| Formula | Space group | Method | Remark | Result |
|---|---|---|---|---|
| IrPS | P213 | HSE06 | - | computed VBM–CBM gap 2.67 eV |
| Li₂SrSe₂ | P-3m1 | WC | doubtful | electron band mass 0.63 m_0 |
| Sr₂Ag₂SeTeF₂ | P4mm | r2SCAN | - | hole effective mass (harmonic mean over directions) 0.555 m_0 |
| B₂PAs | I-42d | PBEsol | - | volume 12.5 Å³ per atom |